Within r²SCAN, against HSE06's band edges, a substitutional molybdenum impurity at the zirconium site in polar orthorhombic zirconia is found to have a defect donor level below the conduction band edge of 2.76 eV, an acceptor level above the VBM of 3.94 eV and a distance of the deepest charge transition level from the closer band edge of 2.73 eV.

The phosphorus interstitial in wurtz-stannite Cu2CdSiS4 was studied in r²SCAN, against HSE06's band edges, where its defect donor level below the conduction band edge equals 1.87 eV, its acceptor level above the VBM equals 1.52 eV and its distance of the deepest charge transition level from the closer band edge equals 0.82 eV.

Within r²SCAN, against HSE06's band edges, Bi on Ti's site in Sr4Ti3O10 in I4/mmm is found to have a defect donor level below the conduction band edge of 0.76 eV, an acceptor level above the VBM of 2.66 eV and a distance of the deepest charge transition level from the closer band edge of 0.76 eV.

Within r²SCAN, against HSE06's band edges, a substitutional tantalum impurity at the copper site in orthorhombic Cu2GeTeS2 in Imm2, orthorhombic is found to have a defect donor level below the conduction band edge of 0.51 eV, an acceptor level above the VBM of 0.96 eV, a distance of the deepest charge transition level from the closer band edge of 0.50 eV, a defect PL peak position of 0.37 eV and a defect capture barrier E_b (classical) of 0.24 eV.